First-principles data

Q: What does DD-PBE0 on HSE06 geometries give for N incorporated on the O sublattice (N_O) in periclase (MgO) (charge +2, spin 1/2, about C2v symmetry, nucleus: Mg with 5 O at 2.01 to 2.11 Å and 1 N at 2.33 Å, 2.33 Å from the atom with the most spin, mean of 2 alike) (remark: this charge is never the stable one; the isotropic part lacks core polarization)?
A: The isotropic HFCC of magnesium-25 is -0.81 MHz and the axial component b of the ²⁵Mg hyperfine tensor (A∥ = A_iso + 2b) is -1.02 MHz.